Within DFT (r2SCAN), YAgF4 (space group P4/mmm) (on the lattice of LaAgF4) is found to have a median energy of optical excitations of 11.16 eV.
Within AM05, cubic ScSeCl (space group F4̄3m) is found to have a median energy of optical excitations of 3.681 eV.
Within HSE06+BSE, cubic KRbO (space group F4̄3m) is found to have a median energy of optical excitations of 5.692 eV.
monoclinic bismuth vanadate (space group C2) was studied in DFT-PBEsol, where its median energy of optical excitations equals 5.978 eV.
Mg5CdO6 (space group P-6m2) was studied in DFT (r2SCAN), where its median energy of optical excitations equals 10.12 eV.
Within WC, KSrSb (space group P4/nmm) (on the lattice of KCaSb) is found to have a median energy of optical excitations of 3.278 eV.
tetragonal GeBiO₂I (space group I4mm) was studied in WC, where its median energy of optical excitations equals 4.852 eV.
tetragonal Ba₂LiNS (space group P4/mmm) was studied in rMGGAC (remark: doubtful: so small a gap may close between the k-points), where its median energy of optical excitations equals 5.278 eV.
rhombohedral RhAgSe₂ (space group R3̄m) was studied in DFT (r2SCAN), where its median energy of optical excitations equals 1.613 eV.
cubic ScNaRb₂Cl₆ (space group Fm3̄m) (on the lattice of Rb2NaAlCl6) was studied in DFT-PBEsol (remark: doubtful: two programs disagree under PBEsol), where its median energy of optical excitations equals 9.303 eV.
tetragonal HfSr₂S₄ (space group I4/mmm) (on the lattice of Ba2HfS4) was studied in DFT (r2SCAN), where its median energy of optical excitations equals 5.226 eV.
Rb2KIrO6 (space group Fm-3m) was studied in DFT (r2SCAN), where its median energy of optical excitations equals 2.002 eV.
Within HSE06+BSE, rhombohedral LiYO₂ (space group R3̄m) is found to have a median energy of optical excitations of 7.460 eV.
tetragonal Rb₂K₂SSe (space group P4mm) was studied in HSE06+BSE, where its median energy of optical excitations equals 4.374 eV.
Within evGW0@r2SCAN, tetragonal beryllium telluride (space group P4₂/mnm) is found to have a median energy of optical excitations of 6.481 eV.
cubic Sn₆SiO₈ (space group F4̄3m) was studied in DFT (r2SCAN), where its median energy of optical excitations equals 5.313 eV.
tetragonal ordered Mg₀.₂₅Zn₀.₇₅O (space group I4/mmm) was studied in DFT (r2SCAN), where its median energy of optical excitations equals 9.020 eV.
Within hybrid DFT (HSE06), tetragonal Sn₂CaS₃ (space group I4/mmm) is found to have a median energy of optical excitations of 2.730 eV.
cubic TiCs₂TeO₆ (space group Fm3̄m) was studied in DFT (r2SCAN) (remark: doubtful: two programs disagree under PBEsol), where its median energy of optical excitations equals 5.324 eV.